Simulation summary

1. N_i near the a-Al2O3/a-InGaZnO4 interface, 1.1 Å into the amorphous InGaZnO4 from interface 1, bonded to 1 Ga + 2 O at charge +3, bonded to 1 Al + 1 Ga + 1 O + 1 Zn at charge -1: DFT-r2SCAN (remark: one site in one model; a metastable level in HSE06; the glass itself may hold the carrier; a lower electronic state wasn't relaxed; the same calculation in HSE06 missed its lab check) (+2/+1) charge transition level above the a-InGaZnO4 VBM 1.00 eV
2. N-on-O substitutional defect near the amorphous SiO2/amorphous InGaZnO4 heterointerface, site in the amorphous InGaZnO4 film, 6.5 Å off interface 1, bonds to 1 gallium, 1 indium and 1 zinc: TASK (remark: one site in one model; the glass itself may hold the carrier; includes a wider rearrangement of the stack; a lower state of another sort isn't counted; not converged with the cell's size; an unsure charge correction; the same calculation in HSE06 missed its lab check) (+5/+4) charge transition level above the a-InGaZnO4 VBM 0.99 eV